Task: estimate the r2SCAN+rVV10//rev-vdW-DF2 result for the reaction AlH(CH3)2* → AlH(CH3)* + CH3* on Al-terminated RuAl(100) precovered with 22.3 Ru per nm² (1.07 nm² cell) (remark: the same calculation in rev-vdW-DF2 missed its lab check on clean surfaces' barriers; the barrier may be far too high, as the path may not begin at the reactant's lowest pose; the program warned about an electronic state; the layer is metastable; further bonds break past the saddle).
Answer: energy of the transition state relative to the gas-phase reactant -4.13 eV and energy of the transition state less that on the clean surface, both relative to the gas -2.71 eV

Q: What does r2SCAN-D4/SMD//B3LYP-D4 with no outer waters give for the complexation reaction [MoO2(OH)2(H2O)] + C2H2O4 ⇌ [MoO2(C2O4)(H2O)2] + H2O in aqueous medium (ligand, in any protonation state: oxalate) (remark: not checked against measurements, and ωB97M-V/SMD's mean absolute error on binding constants is 8.1 log units)?
A: The log10 of the equilibrium constant at 25 °C is 1.1.